Simulation summary

1. MoPbF₆ [R3̄, No. 148]: PBEsol density 4.579 g/cm³, mean distance to the nearest neighbour 2.017 Å, lattice constant a 5.852 Å, lattice constant c 15.30 Å, mean distance from the Mo site to its 6 nearest neighbours 1.955 Å
2. MnIrMg₄ [I422, No. 97]: LAK calculated band gap 0.00 eV